GePtSiZr₂ in I4/m, constrained to the Ti₂PtSiGe lattice
functional: HSEsol
N(E) within ~0.4 eV of EF: 0.295 states/eV per atom

CuMoO₄ in Cmcm, +2.4% strain applied along the [100] axis
functional: HSE03
total magnetic moment per atom: 0.2 μB per atom

CrO₃Si in Pmma
functional: r²SCAN
remark: not the ground state
total magnetic moment per atom: 0.8 μB per atom

ordered PbHgS₀.₅Se₁.₅ in P3m1
functional: PET-OMAD-S (machine-learned potential)
mean atomic volume: 32 Å3/atom

Ag2ZnSiSe2Te2 in C2
functional: r²SCAN
mean atomic volume: 27 Å3/atom

Co₃FeMnNi₃ in C2/m
functional: r²SCAN
N(E) within ~0.2 eV of EF: 0.537 states/eV per atom
spin polarization near the Fermi level: -47.03 %
largest local magnetic moment (spin contribution): 3.491 Bohr magnetons

HfZr2S3Se3 in R3, -1.5% uniaxial strain along [11-20], other dimensions held
functional: PET-MAD-S 1.6+D3(BJ) (machine-learned potential)
strain-induced change in total energy: 2.127 meV per atom
uniaxial stress σ (positive in tension): -1.955 GPa

Ca₈Co in Fm-3m, -1.5% strain applied along the [110] axis
functional: HSE12s
remark: doubtful
N(E) within ~0.2 eV of EF: 0.618 states/eV per atom

Cl₆In₂KTi in R3, -3% strain applied along the [1-100] axis
functional: PBEsol
lattice parameter c: 18.12 Å
mass density: 3.056 g/cm3
nearest-neighbor distance averaged over all atoms: 2.586 Å
min. In–1NN distance: 3.017 Å
maximum distance from In to its first-shell neighbors: 3.375 Å

Au₅Ta in Cmmm
functional: r²SCAN
elastic Debye temperature θD: 166.1 K

C2H6N10O2 in P-1, at 2 GPa
functional: r2SCAN+D3(BJ)
min. optical phonon freq. at Γ (imag. as negative): 68.25 cm-1

Ba2YAgO4 in P4/mmm
functional: HSEsol
theoretical lowest direct bandgap: 3.244 eV

Al₄AsBi₆In₃ in R3m, uniaxial ε_[0001] = +1.6%, ε⊥ = 0
functional: HSE06
theoretical band gap: 0.0 eV

Fe₂GeHf in Fm-3m
functional: SevenNet-0 (machine-learned potential)
bulk modulus B0: 180 GPa

AgBaGaMg in R3m
functional: LDA
remark: doubtful: it includes the strain energy of another functional's geometry
ΔEf: -0.3 eV per atom

AgAl₅CuPt in P4mm
functional: PET-OMat-S (machine-learned potential)
G_VRH: 22.15 GPa
polycrystalline Young's modulus (Hill): 61.94 GPa
elastic constant C11: 139.7 GPa
elastic constant C12: 88.25 GPa
elastic constant C13: 78.28 GPa
elastic constant C33: 141.3 GPa

Ta6Pd7 in R-3m, on the lattice of Ta6Ni7
functional: PET-OMat-S (machine-learned potential)
bulk modulus B0: 434 GPa

Au₃CuMn₂ in Cmmm
functional: PBEsol
N(E) within ~0.4 eV of EF: 0.606 states/eV per atom
largest local magnetic moment (spin contribution): 3.788 Bohr magnetons

Cu₆F₈Sr in R-3, (0001) biaxial strain, ε = +0.75%
functional: HSE06
theoretical band gap: 1.9 eV

Nb₂Sn in P6₃/mmc
functional: MACE-MPA-0 (machine-learned potential)
min. optical phonon freq. at Γ (imag. as negative): -64.91 cm-1

FeGa₂Ti₂ in P4/mbm
functional: GAM
N(E) within ~0.2 eV of EF: 0.756 states/eV per atom
spin polarization near the Fermi level: -7.02 %
largest local magnetic moment (spin contribution): 2.806 Bohr magnetons

HfIrMn in Imma
functional: r²SCAN
remark: doubtful: it includes the strain energy of another functional's geometry
ΔEf: -0.7 eV per atom

MgSn₃ in Pm-3m
functional: PBEsol
theoretical band gap: 0.0 eV

Al₂N₄SiZn in Pm
functional: rev-vdW-DF2
remark: doubtful: it includes the strain energy of another functional's geometry
ΔEf: -1.2 eV per atom

Ag₆CaLa₂ in P6/mmm
functional: r²SCAN
a: 8.255 Å
lattice parameter c: 3.731 Å
mass density: 7.279 g/cm3
nearest-neighbor distance averaged over all atoms: 2.933 Å
min. Ca–1NN distance: 3.313 Å
maximum distance from Ca to its first-shell neighbors: 3.731 Å

Sr3PSb in Pmmn
functional: HSE06
theoretical band gap: 1.4 eV

GaVO4 in Pnc2
functional: r²SCAN
ΔEf: -2.3 eV per atom

Cl₅Cs₂Sc in P4/mmm
functional: r²SCAN
remark: doubtful
average electron effective mass: 2.72 m0

BCdH₅ in C2/c
functional: TASK
theoretical band gap: 3.4 eV

Cd2TaN3 in C2/m, +0.8% uniaxial strain along [100]
functional: PBEsol
remark: doubtful
average electron effective mass: 0.67 m0

Co₃Cu₄Pt in P2/m, (001) biaxial strain, ε = -0.8%
functional: r²SCAN
N(E) within ~0.2 eV of EF: 0.620 states/eV per atom
spin polarization near the Fermi level: -54.00 %
largest local magnetic moment (spin contribution): 1.968 Bohr magnetons
strain-induced change in total energy: 0.737 meV per atom
⟨σ∥⟩ (tension positive): -1.003 GPa

ordered Ga₀.₆Al₀.₄P₀.₈As₀.₂ in R3m, biaxially strained by +1.5% in the (0001) plane, cell otherwise fixed
functional: HSE06
theoretical band gap: 2.0 eV